Calculated properties

Within G0W0@r2SCAN, rhombohedral SiAsH [R-3, rhombohedral] (start: r²SCAN) is found to have a smallest vertical quasi-particle gap at the G₀W₀ level with an r²SCAN reference of 3.48 eV and a ΔE_g (direct minus fundamental, G0W0 from r²SCAN) of 0.27 eV. Within G0W0@r2SCAN, orthorhombic silver(I) selenate [Fddd, orthorhombic] is found to have a smallest vertical quasi-particle gap at the G₀W₀ level with an r²SCAN reference of 2.77 eV and a ΔE_g (direct minus fundamental, G0W0 from r²SCAN) of 0.23 eV. monoclinic BeZnS2 [Cm, monoclinic] (start: r²SCAN) was studied in G0W0@r2SCAN, where its smallest vertical quasi-particle gap at the G₀W₀ level with an r²SCAN reference equals 5.17 eV and its ΔE_g (direct minus fundamental, G0W0 from r²SCAN) equals 0.06 eV. Within G0W0@r2SCAN, trigonal Zn2MgAs2 [P-3m1, trigonal] is found to have a smallest vertical quasi-particle gap at the G₀W₀ level with an r²SCAN reference of 1.70 eV and a ΔE_g (direct minus fundamental, G0W0 from r²SCAN) of 0.81 eV.